Simulation summary

According to r2SCAN, Zn-site Ga (GaZn) in Pt3 Ti2 Zn2 (No. 166) (1 of 8 replaced) has a lattice constant a of 4.425 Å, a lattice constant c of 20.00 Å, a mean distance from the doped site to its 11 nearest neighbours of 2.840 Å and a change in volume per atom of 0.272 %.